Calculated properties

[MACE-MPA-0 (machine-learned potential)] CoP₄Rh₃Sb₄ in No. 1 (remark: without LO-TO splitting): highest zone-center phonon frequency = 359 cm-1
[MEAM (force field)] Al₃Pt₂ in No. 164, +2.4% [0001] uniaxial strain (remark: without LO-TO splitting): highest zone-center phonon frequency = 407 cm-1